{"formula": "rock salt YSe", "xc": "r2SCAN", "g(EF) [per eV per atom]": 0.50}
{"formula": "FeZnSiO4", "sg": "Cmcm", "xc": "r2SCAN+U shifted to the HSE06 gap", "na(589 nm)": 1.83, "nb(589 nm)": 1.89, "refractive index nc at 589 nm": 1.87}
{"formula": "Zn5CuTi6", "sg": "Cmmm", "xc": "r2SCAN", "titanium 3d density of states at the Fermi energy per eV per titanium atom": 0.49, "copper 3d density of states at the Fermi energy per eV per copper atom": 0.066, "zinc 3d density of states at the Fermi energy per eV per zinc atom": 0.006}
{"formula": "GaPd2Mg", "sg": "Cmcm", "xc": "r2SCAN", "mean Bader effective charge QB of Mg [e]": 1.61, "mean Bader effective charge QB of Pd [e]": -1.00, "mean Bader effective charge QB of Ga [e]": 0.39}
{"formula": "MnCuBaSe3", "sg": "Cmcm", "xc": "r2SCAN", "volume per atom [Å3/atom]": 23}
{"formula": "PdHgFr2Cl6", "sg": "I4/mmm", "xc": "r2SCAN+rVV10", "Hg 5d electron count per atom (filled states)": 9.9, "normalized first moment of the occupied Hg 5d projected density of states about the VBM [eV]": -6.53, "Pd 4d electron count per atom (filled states)": 8.7, "normalized first moment of the occupied Pd 4d projected density of states about the VBM [eV]": -1.79, "Cl 3p electron count per atom (filled states)": 5.6, "normalized first moment of the occupied Cl 3p projected density of states about the VBM [eV]": -2.59}
{"formula": "VSn2RbF8", "sg": "P-1", "xc": "r2SCAN+U+rVV10", "magnetization [T]": 0.12}
{"formula": "EuIBr", "sg": "Pnma", "xc": "r2SCAN+rVV10", "conduction-band effective mass [mₑ]": 0.51}